Computed values

Task: estimate the PET-OMat-S (machine-learned potential) result for a hafnium atom occupying a scandium lattice site (8-fold site) in Sc4PtZn2Ga (R-3m, #166) (1 of 16 replaced).
Answer: substitution energy E_sub 0.57 eV

Task: estimate the mBEEF result for Nb substituting for Al (next to 1 N) in Al6C3N2 (R-3m) (1 in 24) (remark: doubtful: it includes the strain energy of another functional's geometry).
Answer: substitution energy E_sub 2.17 eV

Task: estimate the HSE06 result for a lithium atom occupying a sodium lattice site in Na3Ca3InP4 (P63mc, #186) (1 of 12 replaced) (remark: doubtful: it includes the strain energy of another functional's geometry).
Answer: substitution energy E_sub -0.19 eV

Task: estimate the PBEsol result for Te substituting for P (site 4 of 4) in RuSi4P4 (P1) (1 in 24).
Answer: substitution energy E_sub 2.31 eV